Simulation summary

## monoclinic Zn2SnGeN4 (#7), temperature: 300
Boltzmann equation in the hybrid HSE06 results
directionally averaged HSE06 κ_L at 300 K: 45.2 W/(m·K)
lowest principal lattice thermal conductivity (LTC) at 300 K from an HSE06 phonon BTE calculation: 43.56 W/(m·K)
κ_L anisotropy (max/min) at 300 K from the HSE06 phonon BTE: 1.11
average phonon broadening relative to mode frequency at 300 K from the BTE with the HSE06 hybrid functional: 0.69 %
coherence fraction κ_C/κ_L at 300 K (HSE06, BTE): 0.36 %